| Formula | Space group | System | Method | Remark | Diffusion activation energy Q of Ti in the c direction at 300 °C (net atomic transport, not tracer) [eV] | log10 D_Ti (cm²/s) at 100 °C, ∥ c, net transport, not tracer | log10 D_Ti (cm²/s) at 300 °C, ∥ c, net transport, not tracer | log10 D_Ti (cm²/s) at 400 °C, ∥ c, net transport, not tracer | Frequency factor D_0 for net transport of titanium along c, as distinct from tracer diffusion [cm²/s] | ΔV* for Ti diffusion ∥ c (net transport, not tracer) [atomic volumes] |
|---|---|---|---|---|---|---|---|---|---|---|
| titanium disilicide | Fddd, no. 70 | 0.2 at% Ti above stoichiometry, a = short axis, b = intermediate axis, c = long axis | r2SCAN + transition-state theory with r2SCAN vibrations | this method missed its lab check on diffusion in compounds; leaves out a mechanism that could be faster; a lower path may exist | 3.27 | -45.7 | -30.3 | -26.0 | 0.03 | 0.50 |